Simulation summary

Formula & Symmetry & System & Functional & Remark & Result \\
\hline
Mg$_{5}$ZnSn$_{6}$Sb$_{12}$ & P1, #1 & - & a photodiode's simulation (drift-diffusion, with HSE06's gap and carriers and r2SCAN's spectrum) & - & photodiode 3 dB bandwidth 50.15 GHz; bandwidth-efficiency product 50.12 GHz; saturation current density J$_{sat}$ 3899.8 A/cm²; quantum efficiency at a wavelength of 850 nm 100 % \\
β′-MoO$_{3}$ & - & wavelength: 355, thickness: 2000, diameter: 50, bias: 3, gap: HSE06, bands: semilocal, permittivity: 178 & a photodiode's simulation (drift-diffusion from r2SCAN and HSE06, with an input set by hand) & with an input set by hand & photodiode 3 dB bandwidth 1.35 GHz; quantum efficiency at a wavelength of 355 nm 100 %; bandwidth-efficiency product 1.35 GHz; saturation current density J$_{sat}$ 1240.4 A/cm² \\
calcium-ferrite-type CaGa$_{2}$O$_{4}$ & - & wavelength: 193, thickness: 2000, diameter: 80, bias: 5, gap: HSE06, bands: semilocal & a photodiode's simulation (drift-diffusion, with HSE06's gap and AMSET on r2SCAN's bands) & - & photodiode 3 dB bandwidth 7.92 GHz; quantum efficiency at a wavelength of 193 nm 100 %; bandwidth-efficiency product 7.92 GHz; saturation current density J$_{sat}$ 1133.9 A/cm² \\
MgIn2O4 & P4122 & wavelength: 266, thickness: 1200, diameter: 40, bias: 3, gap: HSE06, bands: semilocal & a photodiode's simulation (drift-diffusion, with HSE06's gap and AMSET on r2SCAN's bands) & - & photodiode 3 dB bandwidth 19.21 GHz; quantum efficiency at a wavelength of 266 nm 100 %; bandwidth-efficiency product 19.21 GHz; saturation current density J$_{sat}$ 1838.4 A/cm² \\
BaZn$_{2}$Se$_{3}$ & Pmn2$_{1}$, #31 & wavelength: 355, thickness: 2000, diameter: 80, bias: 5, gap: HSE06, bands: semilocal, shift: 0.9 & a photodiode's simulation (drift-diffusion from r2SCAN+rVV10 and HSE06, with an input set by hand) & with an input set by hand & photodiode 3 dB bandwidth 4.21 GHz; quantum efficiency at a wavelength of 355 nm 100 %; bandwidth-efficiency product 4.19 GHz; saturation current density J$_{sat}$ 477.6 A/cm² \\
Bi2SnS4 & R-3m & wavelength: 940, thickness: 800, diameter: 10, bias: 2.8, gap: HSE06, bands: hse06 & a photodiode's simulation (drift-diffusion, with HSE06's gap and carriers and r2SCAN+rVV10's spectrum) & - & photodiode 3 dB bandwidth 15.77 GHz; quantum efficiency at a wavelength of 940 nm 100 %; bandwidth-efficiency product 15.71 GHz; saturation current density J$_{sat}$ 15299.6 A/cm² \\
Li3Ag3PbBr8 & R-3m & wavelength: 266, thickness: 1200, diameter: 40, bias: 3, gap: HSE06, bands: semilocal & a photodiode's simulation (drift-diffusion, with HSE06's gap and AMSET on r2SCAN's bands) & - & photodiode 3 dB bandwidth 1.53 GHz; quantum efficiency at a wavelength of 266 nm 100 %; bandwidth-efficiency product 1.53 GHz; saturation current density J$_{sat}$ 360.7 A/cm² \\
Sr$_{3}$Ca$_{6}$Sn$_{2}$GeS$_{12}$ & P3m1, #156 & wavelength: 580, thickness: 500, diameter: 5, bias: 0, gap: HSE06, bands: semilocal & a photodiode's simulation (drift-diffusion, with HSE06's gap and AMSET on r2SCAN's bands) & - & photodiode 3 dB bandwidth 26.62 GHz; quantum efficiency at a wavelength of 580 nm 100 %; bandwidth-efficiency product 26.51 GHz; saturation current density J$_{sat}$ 3554.7 A/cm² \\
Sr3Ca3SnGeS8 & R3m & wavelength: 580, thickness: 500, diameter: 5, bias: 0, gap: HSE06, bands: semilocal & a photodiode's simulation (drift-diffusion, with HSE06's gap and AMSET on r2SCAN's bands) & - & photodiode 3 dB bandwidth 21.12 GHz; quantum efficiency at a wavelength of 580 nm 95 %; bandwidth-efficiency product 20.12 GHz; saturation current density J$_{sat}$ 5257.0 A/cm² \\
Sn$_{3}$O$_{4}$ & P2$_{1}$/c, #14 & - & a photodiode's simulation (drift-diffusion, with HSE06's gap and AMSET on r2SCAN's bands) & for evenly absorbed light, since the calculation absorbs none & photodiode 3 dB bandwidth 6.17 GHz; saturation current density J$_{sat}$ 1966.6 A/cm² \\
PdPt2P6 & P21/c & wavelength: 630, thickness: 600, diameter: 10, bias: 0.5, gap: HSE06, bands: semilocal & a photodiode's simulation (drift-diffusion, with HSE06's gap and AMSET on r2SCAN's bands) & - & photodiode 3 dB bandwidth 62.75 GHz; quantum efficiency at a wavelength of 630 nm 100 %; bandwidth-efficiency product 62.75 GHz; saturation current density J$_{sat}$ 9788.7 A/cm² \\
Y$_{2}$CS & P6$_{3}$/mmc, #194 & - & a photodiode's simulation (drift-diffusion, with HSE06's gap and carriers and r2SCAN's spectrum) & - & photodiode 3 dB bandwidth 39.97 GHz; bandwidth-efficiency product 39.96 GHz; saturation current density J$_{sat}$ 14729.7 A/cm²; quantum efficiency at a wavelength of 850 nm 100 % \\
PdSi3P4 & I-42m & wavelength: 630, thickness: 600, diameter: 10, bias: 0.5, gap: HSE06, bands: semilocal & a photodiode's simulation (drift-diffusion, with HSE06's gap and AMSET on r2SCAN's bands) & - & photodiode 3 dB bandwidth 20.83 GHz; quantum efficiency at a wavelength of 630 nm 100 %; bandwidth-efficiency product 20.83 GHz; saturation current density J$_{sat}$ 2057.8 A/cm² \\
rhombohedral Al$_{4}$C$_{3}$ & - & wavelength: 355, thickness: 2000, diameter: 50, bias: 3, gap: HSE06, bands: semilocal & a photodiode's simulation (drift-diffusion, with HSE06's gap and AMSET on r2SCAN's bands) & - & photodiode 3 dB bandwidth 2.63 GHz; quantum efficiency at a wavelength of 355 nm 51 %; bandwidth-efficiency product 1.34 GHz; saturation current density J$_{sat}$ 523.2 A/cm² \\
Ga$_{2}$PSe & P$\bar{3}$m1, #164 & wavelength: 430, thickness: 400, diameter: 20, bias: 0.8, gap: HSE06, bands: semilocal & a photodiode's simulation (drift-diffusion, with HSE06's gap and AMSET on r2SCAN's bands) & - & photodiode 3 dB bandwidth 40.92 GHz; quantum efficiency at a wavelength of 430 nm 99 %; bandwidth-efficiency product 40.58 GHz; saturation current density J$_{sat}$ 7583.0 A/cm² \\
BiCdO$_{3}$ & R3, #146 & wavelength: 430, thickness: 400, diameter: 20, bias: 0.8, gap: HSE06, bands: semilocal & a photodiode's simulation (drift-diffusion, with HSE06's gap and AMSET on r2SCAN's bands) & - & photodiode 3 dB bandwidth 9.38 GHz; quantum efficiency at a wavelength of 430 nm 95 %; bandwidth-efficiency product 8.90 GHz; saturation current density J$_{sat}$ 3361.4 A/cm² \\